Within CCSD(T)//ωB97X-D3(BJ), gaseous GeOCl (name: chlorooxogermanium) (remark: not checked against measurements) is found to have a vertical ionization energy of 10.48 eV, a first adiabatic ionization energy of 9.35 eV, a vertical electron affinity (VEA) of 3.17 eV, an adiabatic electron affinity Eea of 3.57 eV and a vertical photodetachment energy of the anion of 3.95 eV.
An ordered monolayer of the carboxylic acid C11H5F17O2 (R-COOH → RCOO* + ½ H2, R = 1H,1H,2H,2H-perfluorodecyl) on bare (110)-oriented molybdenum surface (coverage 2.38 molecules nm⁻², 1 per surface cell) was studied in rev-vdW-DF2 (remark: a carboxylate has bent over, and binds through its carbon too), where its tail gauche bond count equals 0 per cell, its mean number of adsorbate–substrate bonds equals 6 per molecule, its average distance from the adsorbate's O to the surface Mo atoms it is bonded to equals 2.17 Å and its average distance from the adsorbate's C to the surface Mo atoms it is bonded to equals 2.49 Å.